Computed values

[ωB97X-D3(BJ)] gaseous MoH(cyclo[CH2CHCHCHCHCHCH])(OB(OSiH3)2)(CO)2: permanent electric dipole moment (μ) = 5.39 D
[PBE0-D3(BJ)] gaseous CoCp(CO)(NMe3) (remark: a ground state's spin is unsure): molecular dipole = 4.35 D, E(HOMO) = -4.87 eV, computed HOMO–LUMO gap = 4.13 eV, ZPE = 562.0 kJ/mol, S°_298 = 502 J/(mol K), harmonic IR peak position of the most intense band = 2070 cm-1
[ωB97M-V without VV10//ωB97X-D3(BJ)] gaseous Sn(hmds)2, name: bis(bis(trimethylsilyl)amido)tin: magnitude of the dipole moment = 0.48 D
[ωB97M-V without VV10//ωB97X-D3(BJ)] gaseous TiCp(OMe), name: (cyclopentadienyl)(methoxo)titanium: magnitude of the dipole moment = 0.22 D